Computed values

Crystal  System  Theory  Remark  ΔE(upright or heaped − flat-lying) [eV]
6-atom Sb cluster on TiN(111) capped by 1 ML F occupying the N sites of the following layer  unreacted with the surface  DFT-PBEsol  the same calculation in r2SCAN+rVV10 missed its lab check; an idealized termination  -1.79
Sb_4/ZrN(100) (clean surface)  unreacted with the surface  DFT-PBEsol  the same calculation in r2SCAN+rVV10 missed its lab check  0.66
cluster of 4 bismuth atoms on the tungsten (110) surface with half a monolayer of oxygen ordered (2×1) in threefold hollow sites  unreacted with the surface  r2SCAN+rVV10  this method missed its lab check; a larger cell may hold a lower, longer shape; the flat form isn't level  0.88
Sb_6 adsorbed on pristine rutile TiO₂(110)  unreacted with the surface  rev-vdW-DF2  the same calculation in r2SCAN+rVV10 missed its lab check; depends on the slab's thickness  -0.96